compound & symmetry & case & method & remark & result \\
\hline
orthorhombic GaAlHgNi3 & Pmmm & - & DFT-r2SCAN & - & electronic density of states near the Fermi level (within about 0.4 eV) 0.457 states/eV per atom \\
Al2B5N4As3 & R3m & - & GFN1-xTB (tight binding) & - & electronic density of states near the Fermi level (within about 0.4 eV) 0.093 states/eV per atom \\
C12H10Cl2HgN2O4 & P-1 & at 1.5 GPa & r²SCAN+D3(BJ)-ATM & doubtful & directionally averaged hole effective mass (harmonic mean) 1.822 mₑ \\
monoclinic Pt5Y & Cm & - & DFT-PBEsol & - & volume per atom 17.0 Å^3/atom \\
tetragonal Zn2Ag3F7 & I4/mmm & at 8 GPa & PET-MAD-S 1.6 (machine-learned potential) & - & volume per atom 12.2 Å^3/atom \\
monoclinic C2I4O2Pt2 & C2/c & -0.8% biaxial strain in the (010) plane & r²SCAN+D3(BJ) & doubtful & conduction-band effective mass 2.20 mₑ \\
gamma-titanium monoaluminide & P4/mmm & -1% uniaxial strain along [001] & DFT (LDA) & - & volume per atom 15.3 Å^3/atom \\
hexagonal HfBe2 & P6/mmm & +2.25% uniaxial strain along [11-20] & MS0 & - & electronic density of states near the Fermi level (within about 0.2 eV) 0.527 states/eV per atom; mean Fermi velocity ⟨vF⟩ 4.888 10⁵ m/s; E_strain 4.762 meV/atom; applied uniaxial stress (σ > 0 for tension) 5.175 GPa \\